Formula & Space group & System & Functional & Remark & Result \\
\hline
SrCoZn3 & Pm-3m & at 15 GPa & PBEsol+U+SOC & - & DOS within ~0.2 eV of E_F 0.410 states/eV per atom \\
Ta2RhTe6 & C2/m & - & rVV10 & - & DOS within ~0.2 eV of E_F 0.545 states/eV per atom \\
MoPd4 & I4/mmm & - & TM & - & DOS within ~0.2 eV of E_F 1.015 states/eV per atom \\
Co2Pt & Cmcm & uniaxially strained by -1.2% along [100] & LDA & - & DOS within ~0.2 eV of E_F 0.788 states/eV per atom; spin polarization P close to the Fermi level -55.17 %; max. atomic spin moment m_s 1.717 μ_B; MAE (positive for easy axis) 0.440 meV atom⁻¹; uniaxial magnetocrystalline anisotropy constant K_u (positive for easy axis) 6.007 MJ/m³; local orbital moment on the most magnetic species 0.045 μ_B \\
HfRhCoGa & F-43m & under +3.6% shear between [110] and [001] & AM05 & - & DOS within ~0.2 eV of E_F 0.614 states/eV per atom; Fermi-surface average of v_F 3.245 10⁵ m/s; spin polarization P close to the Fermi level 18.45 %; max. atomic spin moment m_s 0.632 μ_B \\
Cu2VSeS3 & Cm & - & OFR2 & - & DOS within ~0.2 eV of E_F 0.718 states/eV per atom \\
Ag2Te2Se & C2/m & - & r²SCAN & - & DOS within ~0.2 eV of E_F 0.524 states/eV per atom \\
Pt3Cu5 & I-4m2 & - & BEEF-vdW & - & DOS within ~0.2 eV of E_F 0.511 states/eV per atom \\
La6GeAs2 & Amm2 & - & LDA & doubtful: the cells may differ in a second way, such as a distortion that only some of them made, so their differences needn't come from the stated change & DOS within ~0.2 eV of E_F 1.175 states/eV per atom \\
W8Pt & I4/mmm & at 16 GPa & PBEsol & - & DOS within ~0.2 eV of E_F 0.789 states/eV per atom \\
Co2B & P63/mmc & on the lattice of Pt2B & r²SCAN & - & DOS within ~0.2 eV of E_F 0.703 states/eV per atom; spin polarization P close to the Fermi level -49.84 %; elastic constant C11 -183.4 GPa; elastic constant C12 112.3 GPa; elastic constant C13 -45.50 GPa; elastic constant C33 -85.37 GPa \\
Cu3AgSn5 & I-4m2 & in the Cu3AgIn5 lattice & vdW-DF2 & doubtful & DOS within ~0.2 eV of E_F 0.355 states/eV per atom \\